Computed values

1. Al2 Ge1 Te1 (I-42d): HSE06, on the structure from HSEsol high-frequency dielectric constant (HSE06) 9.80
2. O6 V1 Y3 (R-3): Boltzmann equation in the hybrid HSE06 relative coherence contribution to the lattice thermal conductivity at 300 K (BTE, HSE06) 6.40 %, mean relative phonon linewidth at 300 K (HSE06) 1.8 %
3. Mn1 O4 V1(001) surface (Imma): r²SCAN IP 7.02 eV
4. Be1 P4 Si2 Zn1 (I-4): Boltzmann equation in r2SCAN coherence fraction κC/(κP + κC) at 300 K from r2SCAN BTE calculations 0.17 %, κL,max/κL,min at 300 K (r2SCAN, BTE) 1.08, minimum principal component of κph(300 K) from the BTE at the r²SCAN level 37.48 W m⁻¹ K⁻¹, r2SCAN BTE mode-averaged phonon linewidth normalized by frequency at 300 K 0.37 %, average lattice thermal conductivity at 300 K from the Boltzmann transport equation with r2SCAN 39.41 W m⁻¹ K⁻¹, direction-averaged κL (r2SCAN, 300 K, 20 nm grains) 4.93 W m⁻¹ K⁻¹